| Compound | Case | Method | Remark | Energy of segregation from the same kind of site in bulk TiSi2 to the most stable site (negative if bound) [eV] |
|---|---|---|---|---|
| (131) twin boundary in C54 TiSi2 decorated with N interstitials | 1.37 nm⁻² solute, setting a < b < c | PBEsol | not checked against measurements | -1.08 |